{"compound": "interstitial hydrogen in amorphous indium gallium zinc oxide (In:Ga:Zn = 3:1:1)", "system": "168-atom sample no. 6", "method": "HSE06 + transition-state theory with r2SCAN prefactors", "remark": "a learned potential made the glass; the activation energy is too high, to judge by measurements", "log10 of the defect diffusion coefficient in cm²/s for charge state +1 at 100 °C": -19.9, "log10 of the defect diffusion coefficient in cm²/s for charge state +1 at 200 °C": -16.3, "log10 of the defect diffusion coefficient in cm²/s for charge state +1 at 300 °C": -13.8, "log10 of the defect diffusion coefficient in cm²/s for charge state +1 at 400 °C": -12.1}
{"compound": "hydrogen interstitial defect in a-In-Si-O, In/Si = 14/1", "system": "mean over samples", "method": "HISS + transition-state theory with r2SCAN prefactors", "remark": "a learned potential made the glass; the activation energy is too high, to judge by measurements on In-Ga-Zn oxides", "log10 of the defect diffusion coefficient in cm²/s for charge state +1 at 100 °C": -18.8, "log10 of the defect diffusion coefficient in cm²/s for charge state +1 at 200 °C": -15.1, "log10 of the defect diffusion coefficient in cm²/s for charge state +1 at 300 °C": -12.7, "log10 of the defect diffusion coefficient in cm²/s for charge state +1 at 400 °C": -11.0}